1. Sc5Co4Sn in P4/mmm: PBEsol magnetic moment per atom 0.0 μ_B/atom
2. MnCo2PtNi4 in P4/mmm: OFR2 magnetic moment per atom 1.2 μ_B/atom
3. MnRe2O8 in P-3m1, +0.5% biaxial strain in the (0001) plane: OFR2 (remark: not the ground state) magnetic moment per atom 0.5 μ_B/atom
4. FePd6Co in P4/mmm: OFR2 magnetic moment per atom 0.9 μ_B/atom
5. MnB2 in P6/mmm, on the lattice of NbB2: HSE06 magnetic moment per atom 1.3 μ_B/atom [measured: unstrained MnB2 (AlB2 type, P6/mmm): saturation moment per atom = 0.0833 μB (bulk magnetic measurements)]
6. post-perovskite Fe2O3 in Cmcm, +2.4% biaxial strain in the (010) plane: r²SCAN-L magnetic moment per atom 1.9 μ_B/atom [measured: unstrained Fe2O3 (phase not stated): saturation moment per atom = 0.48 μB (saturation moment at 0 K, printed per Fe atom, ferromagnetic form)]
7. ErTi3N4 in P63/mmc: HSE06 magnetic moment per atom 0.3 μ_B/atom
8. ordered La3MnIn0.5Ga0.5S7 in P3, spins alternating (0001) planes: HSE06 magnetic moment per atom 0.0 μ_B/atom